First-principles data

Within LDA, Mg2Cu2AsP (space group #74) (remark: doubtful: it includes the strain energy of another functional's geometry) is found to have an energy of mixing from MgCuAs and MgCuP in the P4/nmm structure of 5.244 meV/atom.